Simulation summary

Task: estimate the GGA-PBEsol result for ZrTaW2Si8 (space group C222).
Answer: ΔE_f -0.45 eV/atom

Task: estimate the GGA-PBEsol result for LaY5Nb2O14 (space group C2/m).
Answer: ΔE_f -3.47 eV/atom

Task: estimate the r²SCAN result for InGaMgO4 (space group R3m) (remark: doubtful: it includes the strain energy of another functional's geometry).
Answer: ΔE_f -2.29 eV/atom

Q: What does MACE-MPA-0 (machine-learned potential) give for AlGa7C2O8 (space group P1)?
A: The ΔE_f is -1.53 eV/atom.

Q: What does vdW-DF-C09 give for AgCu (space group C2/m) (remark: doubtful: it includes the strain energy of another functional's geometry)?
A: The ΔE_f is 0.11 eV/atom.

Q: What does LDA give for CdCl2 (space group R-3m) (remark: doubtful: it includes the strain energy of another functional's geometry)?
A: The ΔE_f is -1.25 eV/atom.
In the lab, CdCl2 (R-3m) shows a formation enthalpy of -391.5 kJ/mol (298 K).

Task: estimate the MACE-MPA-0 (machine-learned potential) result for Be10ZnCdO12 (space group P1).
Answer: ΔE_f -2.50 eV/atom

Task: estimate the GGA-PBE result for TlTiPSe5 (space group C2/m).
Answer: ΔE_f -0.58 eV/atom

Task: estimate the r²SCAN+D3(BJ) result for a two-dimensional crystal of MgAl2H8 (space group P-3m1) (1 layer).
Answer: ΔE_f -0.02 eV/atom

Task: estimate the PET-OMAD-S (machine-learned potential) result for Ca3Hg3AsP2 (space group P-6).
Answer: ΔE_f -0.63 eV/atom

Task: estimate the PET-OMat-S (machine-learned potential) result for GeSnC2 (space group R3m).
Answer: ΔE_f 0.68 eV/atom

Q: What does rev-vdW-DF2 give for orthorhombic GeSe?
A: The ΔE_f is -0.25 eV/atom.
When it is measured, the formation enthalpy is -50.3 kJ/mol, or -0.26066 eV/atom (298.15 K).

Q: What does r²SCAN give for Hf2NbTaTiC5 (space group Imm2)?
A: The ΔE_f is -1.00 eV/atom.

Task: estimate the rSCAN result for Al3GaAs3Sb (space group Pm) (remark: doubtful: it includes the strain energy of another functional's geometry).
Answer: ΔE_f -0.50 eV/atom

Q: What does GGA-PBE give for ordered HgTe0.25Se0.75 (space group P-43m)?
A: The ΔE_f is -0.20 eV/atom.

Task: estimate the TPSS result for LaLuY2O6 (space group Cm) (remark: doubtful: it includes the strain energy of another functional's geometry).
Answer: ΔE_f -3.56 eV/atom

Q: What does r²SCAN give for AgCdAsS3 (space group Cc)?
A: The ΔE_f is -0.38 eV/atom.

Task: estimate the r²SCAN result for La4MnFeCo2Si4 (space group I-42m) (remark: doubtful: it includes the strain energy of another functional's geometry).
Answer: ΔE_f -0.53 eV/atom

Q: What does PW91 give for LiGaS2 (space group P-3m1) (remark: doubtful: it includes the strain energy of another functional's geometry)?
A: The ΔE_f is -0.88 eV/atom.

Q: What does PET-OMAD-S (machine-learned potential) give for PdPtTe2 (space group R3m)?
A: The ΔE_f is -0.27 eV/atom.

Q: What does PBE+D3(BJ) give for a two-dimensional crystal of Bi3SbTe6 (space group Cm) (1 layer)?
A: The ΔE_f is -0.11 eV/atom.

Task: estimate the revTPSS result for Ta3Nb2C5 (space group C2/m) (remark: doubtful: it includes the strain energy of another functional's geometry).
Answer: ΔE_f -0.72 eV/atom

Q: What does GGA-PBE give for hexagonal LaCl3 (space group P63/m)?
A: The ΔE_f is -2.47 eV/atom.
Experiment gives it a formation enthalpy of -1104 kJ/mol.

Q: What does PBE+D3(BJ) give for a two-dimensional crystal of ordered InTe0.5Se0.5 (space group R3m) (1 layer)?
A: The ΔE_f is -0.29 eV/atom.

Q: What does SevenNet-l3i5 (machine-learned potential) give for a two-dimensional crystal of RuFeCl6 (space group R3) (1 layer) (remark: doubtful: it includes the strain energy of another functional's geometry)?
A: The ΔE_f is -0.67 eV/atom.

Q: What does GGA-PBE give for a two-dimensional crystal of Ga6Te3SeS2?
A: The ΔE_f is -0.48 eV/atom.

Q: What does SevenNet-0+D3(BJ) (machine-learned potential) give for Ga2Al2SiO8 (space group Cm)?
A: The ΔE_f is -2.56 eV/atom.

Q: What does r²SCAN+rVV10 give for a sheet of MoTe4Br (space group P-1) (1 layer)?
A: The ΔE_f is -0.25 eV/atom.

Task: estimate the GGA-PBE result for Ga4AlIn3O12 (space group R3).
Answer: ΔE_f -1.79 eV/atom

Task: estimate the PET-OMat-S (machine-learned potential) result for CeLaH4 (space group R-3m).
Answer: ΔE_f -0.59 eV/atom

Q: What does GGA-PBEsol give for SrF2 (space group Pnma)?
A: The ΔE_f is -3.90 eV/atom.
As measured, SrF2 (Fm-3m) has a formation enthalpy of -1217.7 kJ/mol (298 K).

Task: estimate the r²SCAN result for CdCO3 (space group Pnma).
Answer: ΔE_f -1.49 eV/atom
When CdCO3 (otavite, R-3c) is measured, the formation enthalpy is -750.6 kJ/mol (298 K).